| formula | symmetry | theory | reflectance at a wavelength of 450 nm [%] | reflectance at a wavelength of 550 nm [%] | reflectance at a wavelength of 633 nm [%] | reflectance at a wavelength of 650 nm [%] |
|---|---|---|---|---|---|---|
| La$_3$Ti$_2$N$_6$ | I4/mmm | r2SCAN meta-GGA | 28 | 31 | 32 | 32 |